Calculations on the band of the antisymmetric Hf-O stretch of OH bonded to Hf (one mode per cell) at the reacting site before the step Hf-O-H* + Hf(NMe2)4 → Hf-O-Hf(NMe2)3* + HNMe2 (earlier: HfCl4 binds at O-H and loses Cl as HCl, then H2O replaces the grafted group's Cl with OH, releasing HCl (three times)) on SiO2(101) (α-cristobalite, 4.9 single silanols/nm²) (1.6 nm² cell) with r2SCAN+rVV10 (remark: not checked against measurements; less sure, as it couples to atoms that were held) yield an infrared intensity (per cell, field normal to the surface) of 0.8 km/mol.